According to r²SCAN+rVV10, the reaction SiH3Me → SiH2Me* + H* (opening one of the surface's Si-Si bonds; SiH3Me = methylsilane) on Si(100)-(2×1), with one H on each dimer atom (1.18 nm² cell) (remark: this method missed its lab check on barriers) has an activation barrier relative to the adsorbed state of 2.28 eV and a TS energy relative to separated reactants of 2.04 eV.
According to r²SCAN+rVV10, the reaction C4H7O* + H2 → butanal + H* at a full inhibitor layer of butanal (bound by butanal → C4H7O* + ½ H2; 3.8 per nm²) on bare Ru(0001) (1.57 nm² cell) (remark: this method missed its lab check on layers' densities and losses; includes a rearrangement of the surface; the adsorbed molecule has a nearly broken bond) has an activation barrier relative to the adsorbed state of 0.04 eV.